hydroxylated In2O3 (bixbyite) (111), 3.4 bridging OH/nm^2, reaction OH* + EtOH → OEt* + H2O (surface group's replacement), 1.78 nm² cell by HSE06-D3(BJ)//r2SCAN+rVV10 (remark: not checked against measurements; the barrier may be largely the molecule's release from another site) -> activation barrier relative to the adsorbed state 0.48 eV, ETS relative to separated reactants -0.78 eV, reverse barrier relative to an intermediate state 0.29 eV, energetic span of the reaction path, desorption included (largest rise from any state to a later one) 1.07 eV
clean Ge(001)-2×1, strained by −1.5% in its plane, reaction SiH3CH3(g) → SiH2CH3* + H* (dissociative adsorption) at the two atoms of one dimer (bare Ge and bare Ge), 2.48 nm² cell by HSE06-D3(BJ)//r2SCAN+rVV10 (remark: r2SCAN+rVV10 missed its lab check on barriers) -> activation barrier relative to the adsorbed state 0.73 eV, ETS relative to separated reactants 0.11 eV, activation energy for the back reaction 1.79 eV, Ea,overall (largest energy increase from any state to a later one) 0.73 eV
hydroxylated hexagonal La2O3(0001), with 10.0 OH per nm², reaction O-H* + O-Zr(C5H5)(NMe2)2* → (O)2Zr(C5H5)(NMe2)* + HNMe2 (later ligand exchange; following O-H* + ZrCp(NMe2)3 → O-Zr(C5H5)(NMe2)2* + HNMe2; the grafted Zr is bonded to one O and one OH of the surface), 1.20 nm² cell by HSE06-D3(BJ)//r2SCAN+rVV10 (remark: r2SCAN+rVV10 missed its lab check on barriers; may be largely strain; other bonds change too) -> activation barrier relative to the start of the reaction pathway 0.27 eV, energy barrier of the reverse surface reaction, from adsorbed products 0.41 eV
α-cristobalite SiO2(101) with a single-silanol surface concentration of 4.9 × 10¹⁴ cm⁻², reaction O-AlMe2* + tBuOH → O-AlMe(OtBu)* + CH4 (co-reactant's ligand exchange; following O-H* + AlMe3 → O-AlMe2* + CH4; the grafted Al is bonded to one O and one OH of the surface), 1.63 nm² cell by HSE06-D3(BJ)//r2SCAN+rVV10 (remark: r2SCAN+rVV10 missed its lab check on barriers) -> energy barrier relative to the adsorbed reactants 0.90 eV, TS energy relative to isolated reactants -0.25 eV, reverse energy barrier from the product state before desorption 1.17 eV
La2Si2O7 in non-crystalline form, reaction Si-O + NH3 → Si-NH2 + H-O of one molecule with one Si-O bond, at the bond with the lowest transition state found by r2SCAN+rVV10 (remark: barely checked against measurements; a learned potential made the glass; probably about 0.2 eV too low, to judge by coupled cluster on molecules; the search is unsure in glasses with a metal; includes the molecule's move from another atom, where it may react more easily) -> energy barrier relative to the most stable pre-reaction complex at the bond 0.93 eV
clean aluminum (111) surface, reaction AlMe2* → AlMe* + Me* (further dissociation; following AlMe3 → AlMe2* + Me*; the grafted Al is bonded to two Al of the surface), 1.10 nm² cell by RPBE//r2SCAN+rVV10 (remark: not checked against measurements) -> activation energy 0.37 eV, activation energy for the back reaction 0.16 eV
otherwise H-covered Si(001)-2×1 with rebonded SB steps, reaction SiH3CH3(g) → SiH3* + CH3* (dissociative adsorption) at the two atoms of the upper terrace's last dimer (bare Si and bare Si), 4.73 nm² cell by RPBE//r2SCAN+rVV10 (remark: r2SCAN+rVV10 missed its lab check on barriers; a bare dimer is flat rather than buckled in some state) -> activation barrier relative to the adsorbed state 1.23 eV, ETS relative to separated reactants 1.39 eV, activation energy for the back reaction 3.12 eV, Ea,overall (largest energy increase from any state to a later one) 1.39 eV
adsorbate-free AlAs(001)-c(4×4)β, reaction In(CH3)3(g) → In(CH3)2* + CH3* (dissociative adsorption) at the two atoms of one dimer (bare As and bare As), the dimer is the middle one of its block, 1.28 nm² cell by rev-vdW-DF2//r2SCAN+rVV10 (remark: r2SCAN+rVV10 missed its lab check on barriers; other bonds change too; the saddle covers only part of the step) -> energy barrier relative to the adsorbed reactants 0.93 eV, TS energy relative to isolated reactants 0.41 eV
otherwise H-covered diamond(001)-2×1, reaction PH3(g) → PH2* + H* (dissociative adsorption) at the two atoms of one dimer (bare C and bare C), 1.01 nm² cell by HSE06-D3(BJ)//r2SCAN+rVV10 (remark: r2SCAN+rVV10 missed its lab check on barriers; a lower path may exist) -> activation barrier relative to the adsorbed state 0.34 eV, ETS relative to separated reactants 0.06 eV, activation energy for the back reaction 3.45 eV, Ea,overall (largest energy increase from any state to a later one) 0.34 eV
GaN(10-10), with one NH2 on each top Ga and one H on each top N, etch step *Ga + *NH2 + HF(g) + NH3(g) → *Ga-F + NH3(g) + NH3(g) (HF turning NH2 into NH3, with NH3 as the proton's relay), 0.99 nm² cell by r2SCAN+rVV10 (remark: not checked against measurements; a barrierless path may exist; a higher saddle may lie on the way; the saddle covers only a later part of the step) -> barrier from an intermediate, ΔEa 0.39 eV, TS energy relative to isolated reactants -1.20 eV, overall reaction barrier, taken as the greatest climb from any state to a later one on the energy profile including desorption 0.66 eV
clean (10-10) face of GaN in which one magnesium atom occupies the nearest like surface site sharing no bond with the reaction site, reaction Ga(CH3)3(g) → Ga(CH3)2* + CH3* (dissociative adsorption; Ga(CH3)2 goes to the N atom and CH3 to the Ga atom) at two bonded surface atoms (bare Ga and bare N), 1.32 nm² cell by rev-vdW-DF2//r2SCAN+rVV10 (remark: r2SCAN+rVV10 missed its lab check on barriers; a lower path may exist) -> activation barrier relative to the adsorbed state 0.04 eV, ETS relative to separated reactants -1.49 eV, activation energy for the back reaction 0.66 eV
bare amorphous HfO2, etch step Br2(g) → Br (on 1 Hf and 1 O) + Br (on 1 Hf) (Br2 breaking its Br-Br bond), 1.19 nm² cell by r2SCAN+rVV10 (remark: not checked against measurements; a lower path may exist; one patch of a glass that a learned potential made) -> Ea from the initial state of the path 0.16 eV, transition state energy with respect to the separated reactants -1.00 eV, energy barrier for the back reaction 0.20 eV, Ea,overall (largest rise from any state to a later one) 0.16 eV
hydroxylated alpha-Al2O3 (0001) surface with 15.3 bridging OH groups per square nanometre, reaction O-H* + NiCp2 → O-Ni(C5H5)* + CpH (first ligand exchange), 1.37 nm² cell by r2SCAN+rVV10 (remark: this method missed its lab check on barriers) -> activation barrier relative to the adsorbed state 1.97 eV, ETS relative to separated reactants 1.22 eV, reverse barrier relative to an intermediate state 1.19 eV, energetic span of the reaction path, desorption included (largest rise from any state to a later one) 1.97 eV
β-Si3N4(0001) with 6.0 NH2 and 6.0 NH per nm², reaction N-SiHCl2* + NH2 → N-SiHCl(NH2)* + Cl (ligand's substitution by a radical; following N-H* + SiHCl3 → N-SiHCl2* + HCl; the grafted Si is bonded to one NH of the surface), 1.50 nm² cell by HSE06-D3(BJ)//r2SCAN+rVV10 (remark: not checked against measurements; a barrierless path may exist; a higher saddle may lie on the way; a lower path may exist; an electron probably moves on adsorption; its electronic state is in doubt; the surface has already gained unpaired spins) -> activation barrier relative to the adsorbed state 0.61 eV
H-terminated Ge(001)-(2×1) except at the reaction site, reaction SiHCl3(g) → SiHCl2* + Cl* (dissociative adsorption; SiHCl2 goes to the Ge atom and Cl to the Ga atom) at the two atoms of one dimer (bare Ge and bare Ga), 2.56 nm² cell by r2SCAN+rVV10 (remark: this method missed its lab check on barriers) -> activation barrier relative to the adsorbed state 0.62 eV, ETS relative to separated reactants 0.13 eV, activation energy for the back reaction 1.42 eV, Ea,overall (largest energy increase from any state to a later one) 0.62 eV
clean copper (100) surface, reaction NH3 → NH2* + H* (dissociative adsorption), 1.01 nm² cell by r2SCAN+rVV10 (remark: this method missed its lab check on barriers) -> activation barrier relative to the adsorbed state 1.40 eV, ETS relative to separated reactants 0.51 eV, activation energy for the back reaction 1.16 eV
Ge(001) 2×1 surface without co-adsorbates, reaction F* + H* → HF(g) (recombinative desorption) at neighbouring atoms of two dimers in one row (Ge-F and Sn-H), 2.56 nm² cell by HSE06-D3(BJ)//r2SCAN+rVV10 (remark: r2SCAN+rVV10 missed its lab check on barriers) -> activation energy 1.44 eV, energy barrier of the reverse surface reaction, from adsorbed products 0.83 eV
otherwise clean InSb(110) surface, reaction Cl* + H* → HCl(g) (recombinative desorption) at two bonded surface atoms (In-Cl and Sb-H), 1.80 nm² cell by rev-vdW-DF2//r2SCAN+rVV10 (remark: r2SCAN+rVV10 missed its lab check on barriers) -> activation energy 0.98 eV, energy barrier of the reverse surface reaction, from adsorbed products 0.53 eV
MgAl2O4 in non-crystalline form, reaction Mg-O + HF → Mg-F + H-O of one molecule with one Mg-O bond, at the bond with the lowest transition state found by r2SCAN on r2SCAN+rVV10 geometries (remark: barely checked against measurements; a learned potential made the glass; probably about 0.2 eV too low, to judge by coupled cluster on molecules; the search is unsure in glasses with a metal; the molecule may have easier ways to react; the attacked bond doesn't fully break; includes the molecule's move from another atom, where it may react more easily) -> energy barrier relative to the most stable pre-reaction complex at the bond 0.12 eV
clean tungsten (110) surface, reaction Me* + H* → CH4 (ligand's removal by adsorbed hydrogen; following CH4 → Me* + H*), 1.13 nm² cell by RPBE//r2SCAN+rVV10 (remark: not checked against measurements) -> activation energy referenced to an intermediate 1.38 eV, ΔE‡_rev, largest rise from a minimum to a saddle 0.95 eV
hydroxylated MgO(111) with a bridging OH surface density of 13.1 per nm², reaction O-H* + MoO2Cl2 → O-MoO2Cl* + HCl (first ligand exchange), 0.91 nm² cell by HSE06-D3(BJ)//r2SCAN+rVV10 (remark: r2SCAN+rVV10 missed its lab check on barriers) -> highest minimum-to-saddle barrier 0.29 eV
otherwise H-covered cubic SiC(001)-2×1 (3C polytype), reaction PH3(g) → PH2* + H* (dissociative adsorption) at the two atoms of one dimer (bare Si and bare Si), 1.52 nm² cell by HSE06-D3(BJ)//r2SCAN+rVV10 (remark: r2SCAN+rVV10 missed its lab check on barriers) -> activation barrier relative to the adsorbed state 0.45 eV, ETS relative to separated reactants -0.94 eV, activation energy for the back reaction 2.55 eV
pristine (10-10) facet of AlN, reaction NH2N(CH3)2(g) → NH2* + N(CH3)2* (dissociative adsorption; NH2 goes to the N atom and N(CH3)2 to the Al atom) at two top atoms that face each other across a trough (bare Al and bare N), 1.23 nm² cell by RPBE//r2SCAN+rVV10 (remark: r2SCAN+rVV10 missed its lab check on barriers) -> energy barrier relative to the adsorbed reactants 2.28 eV, TS energy relative to isolated reactants 0.70 eV, backward energy barrier 0.75 eV
bare (101) surface of anatase TiO2, reaction SiCl3* → SiCl2* + Cl* (further dissociation; following Si2Cl6 → SiCl3* + SiCl3*; the grafted Si is bonded to one O of the surface; SiCl3 = trichlorosilyl), 1.16 nm² cell by HSE06-D3(BJ)//r2SCAN+rVV10 (remark: not checked against measurements; its electronic state is in doubt; other bonds change too) -> activation barrier relative to the start of the reaction pathway 1.62 eV, activation energy for the back reaction 1.66 eV